DFT results

Calculations on the selenium–vacancy pair (Se$_\text{Si}$–V$_\text{Si}$) in silicon (charge +1, spin 1/2, about Cs symmetry, nucleus: Se with 3 Si at 2.43 to 2.44 Å, part of the defect, 3.9 Å from the atom with the most spin) with HSE06 (remark: rough, as it's sensitive to the k-mesh; the isotropic part lacks core polarization; in a test radical the isotropic part was over 25% off the all-electron value) yield a smallest-magnitude principal value of the ⁷⁷Se hyperfine tensor of 15.2 MHz, an intermediate-magnitude principal value of the ⁷⁷Se hyperfine tensor of 15.8 MHz and a largest-magnitude principal value of the ⁷⁷Se hyperfine tensor of 18.0 MHz.